Formula & Space group & Method & Theoretical smallest direct gap from G0W0 with spin-orbit coupling [eV] & Theoretical G0W0+SOC direct–fundamental gap difference [eV] \\
\hline
double perovskite Ba$_2$ScSbO$_6$ & - & G0W0 from r2SCAN (with r2SCAN's spin-orbit coupling added) & 6.07 & 0.00 \\
KInTe$_2$ & I4/mcm & G0W0 from r2SCAN (with r2SCAN's spin-orbit coupling added) & 2.40 & 0.36 \\
LiSiBO4 & I-4 & G0W0 from r2SCAN & 10.86 & 0.54 \\
P$_2$O$_3$F$_4$ (pyrophosphoryl fluoride) & Pcca & G0W0 from r2SCAN & 10.65 & 0.00 \\
HgZn$_2$SeS$_2$ & Cmc2$_1$ & G0W0 from r2SCAN (with r2SCAN's spin-orbit coupling added) & 2.05 & 0.00 \\
As2Se3 & C2/m & G0W0 from r2SCAN (with r2SCAN's spin-orbit coupling added) & 1.07 & 0.02 \\
double perovskite Sr$_2$YSbO$_6$ & - & G0W0 from r2SCAN (with r2SCAN's spin-orbit coupling added) & 6.56 & 0.06 \\
calcite-type aluminum orthoborate & R$\bar{3}$c & G0W0 from r2SCAN & 9.58 & 0.13 \\